[DFT (PBEsol)] Ca6Al2O [#225]: ΔE_f = -0.75 eV/atom
[DFT (PBEsol)] MgHg2S3 [#9]: ΔE_f = -0.58 eV/atom
[r2SCAN-L] Mg2MnPN4 [#42]: highest spin magnetic moment among all atomic sites = 3.462 μB
[DFT (r2SCAN)] Nb7Pb [I4/mmm]: theoretical density = 9.486 g/cm³, average distance from each atom to its closest neighbor = 2.843 angstrom, lattice parameter a = 4.702 angstrom, unit-cell parameter c = 13.58 angstrom, average Pb-site bond length (8 nearest neighbors) = 2.977 angstrom